DFT results

Q: What does Boltzmann equation in r2SCAN+U give for MgAlCrO4 spinel [Imma] (remark: without scattering by spins)?
A: The ratio of the best direction's lattice thermal conductivity to the worst's at 600 K by the Boltzmann equation in r2SCAN+U is 1.11, the lattice thermal conductivity in its worst direction at 600 K by the Boltzmann equation in r2SCAN+U is 16.27 W/(m K) and the mean lattice thermal conductivity in r2SCAN+U at 600 K is 17.46 W/(m K).